Task: estimate the the study of doping limits (r2SCAN, against HSE06's band edges) result for Sr3CdB8S16 (P2).
Answer: p-type doping limit above the valence-band top 0.95 eV, n-type doping limit below the conduction-band bottom 0.94 eV and higher doping limit 0.95 eV

Task: estimate the the study of doping limits (r2SCAN, against HSE06's band edges) result for Ba2SF2 (P-3m1).
Answer: p-type doping limit above the valence-band top 0.70 eV, n-type doping limit below the conduction-band bottom 0.38 eV and higher doping limit 0.70 eV

Task: estimate the the study of doping limits (r2SCAN, against HSE06's band edges) result for RbInO2 (R-3m).
Answer: p-type doping limit above the valence-band top 0.76 eV and n-type doping limit below the conduction-band bottom 0.20 eV

Task: estimate the the study of doping limits (r2SCAN+rVV10, against HSE06's band edges) result for MgCd4O5 (R-3m).
Answer: p-type doping limit above the valence-band top 0.44 eV